Compound, Symmetry, Functional, Result
wurtzite-stannite Cu2MnGeSe4, -, DFT-r2SCAN, electron DOS effective mass 0.18 mₑ; effective density of states in the conduction band at 300 K 2e+18 per cm³; separation between the lowest conduction band and the next one of the same spin 0.39 eV; hole effective mass m_p* 1.2 mₑ; valence band DOS mass 1.5 mₑ; valence-band effective DOS at 300 K 4.4e+19 per cm³
orthorhombic CoInZrSe3, "Cmcm, #63", DFT-r2SCAN, electron DOS effective mass 1.5 mₑ; effective density of states in the conduction band at 300 K 4.7e+19 per cm³; separation between the lowest conduction band and the next one of the same spin 0.02 eV; hole effective mass m_p* 0.47 mₑ; valence band DOS mass 0.75 mₑ; valence-band effective DOS at 300 K 1.6e+19 per cm³
monoclinic Ba2BiPuO6, "C2/m, #12", DFT-r2SCAN, electron DOS effective mass 29 mₑ; effective density of states in the conduction band at 300 K 3.9e+21 per cm³; separation between the lowest conduction band and the next one of the same spin 0.39 eV; hole effective mass m_p* 11 mₑ; valence band DOS mass 9.5 mₑ; valence-band effective DOS at 300 K 7.3e+20 per cm³
"monoclinic C2H6N4S2 (2,5-dithiobiurea)", "C2/c, #15", r2SCAN+rVV10, electron DOS effective mass 5.1 mₑ; effective density of states in the conduction band at 300 K 2.9e+20 per cm³; energy separation to the next conduction band 0.00 eV; hole effective mass m_p* 5.3 mₑ; valence band DOS mass 5.2 mₑ; valence-band effective DOS at 300 K 3e+20 per cm³
monoclinic Rb3Y2US6, "C2/m, #12", r2SCAN+rVV10, electron DOS effective mass 0.72 mₑ; effective density of states in the conduction band at 300 K 1.5e+19 per cm³; separation between the lowest conduction band and the next one of the same spin 0.47 eV; opposite-spin CB edge relative to the overall CB minimum 0.16 eV; hole effective mass m_p* 8.6 mₑ; valence band DOS mass 6.7 mₑ
SrGa2I8, C2/m, r2SCAN+rVV10, electron DOS effective mass 0.78 mₑ; effective density of states in the conduction band at 300 K 1.7e+19 per cm³; energy separation to the next conduction band 0.51 eV; hole effective mass m_p* 3.5 mₑ; valence band DOS mass 7.0 mₑ; valence-band effective DOS at 300 K 4.7e+20 per cm³
orthorhombic In2TeO6 (indium tellurate), "Pnnm, #58", DFT-r2SCAN, electron DOS effective mass 0.30 mₑ; effective density of states in the conduction band at 300 K 4.2e+18 per cm³; energy separation to the next conduction band 2.51 eV; hole effective mass m_p* 4.6 mₑ; valence band DOS mass 8.7 mₑ; valence-band effective DOS at 300 K 6.4e+20 per cm³
RbK2Gd(PO4)2, P-3m1, DFT-r2SCAN, electron DOS effective mass 24 mₑ; effective density of states in the conduction band at 300 K 3e+21 per cm³; separation between the lowest conduction band and the next one of the same spin 0.08 eV; opposite-spin CB edge relative to the overall CB minimum 0.93 eV; hole effective mass m_p* 5.6 mₑ; valence band DOS mass 5.0 mₑ